Computed values

Within PBE+D3(BJ), Zr4Se3S5 [Cm] is found to have a density of 4.606 g/cm³, a mean distance to the nearest neighbour of 2.580 Å, a lattice constant a of 12.72 Å, a lattice constant b of 7.348 Å, a lattice constant c of 5.879 Å and a β of the conventional cell of 90.36 °. Within HSE06@PBE, Na2Bi2S3Se [Imm2] (-3.6% uniaxial strain along [010]) is found to have a theoretical smallest direct gap of 0.967 eV. Within LDA, orthorhombic osmium diboride [Pmmn, orthorhombic] is found to have a density of states within about 0.4 eV of the Fermi level of 0.223 states/eV per atom. NaAs2 [Fd-3m] was studied in r²SCAN, where its density equals 4.449 g/cm³, its mean distance to the nearest neighbour equals 2.999 Å, its lattice constant a equals 8.021 Å and its mean distance from the As site to its 6 nearest neighbours equals 2.836 Å. Within vdW-DF-cx, rubidium silver manganese fluoride (Rb2AgMnF6) [Fm-3m] (+0.8% uniaxial deformation along [111]) is found to have a net moment of 0.40 μB per atom. Within LDA, GeSi4 [C2/m] (+2% uniaxial strain along [010]) is found to have a mean electron mass of 0.29 electron masses. Within PBE+D3, MgHgAs$_{2}$O$_{7}$ [C2, monoclinic] (remark: doubtful: the cell isn't fully relaxed) is found to have a volume of 13.3 Å³ per atom. the Nb-V-W compound NbVW$_{2}$ [P2/m, monoclinic] was studied in PET-OMat-S (machine-learned potential), where its energy of formation equals -0.03 eV per atom. Pb$_{4}$Ge$_{3}$Sn [R3m, rhombohedral] was studied in PET-MAD-S 1.6 (machine-learned potential), where its energy of formation equals 0.20 eV per atom. Within optB86b-vdW, Hf3ZrS6Se2 [Pm] is found to have a hole mass (harmonic mean over directions) of 0.400 m_e. Ga$_{2}$Al$_{3}$Sb$_{4}$As [R3m, rhombohedral] was studied in PET-OMAD-S (machine-learned potential), where its energy of formation equals -0.16 eV per atom. Within LDA, the Mg-Pb-Bi compound MgPbBi$_{2}$ [P4/mmm, tetragonal] (biaxially strained by +1.2% in the (001) plane) is found to have a density of states within about 0.2 eV of the Fermi level of 0.482 states/eV per atom, a mean Fermi velocity of 9.359 10⁵ m/s and a mean in-plane stress, positive in tension of 0.634 GPa.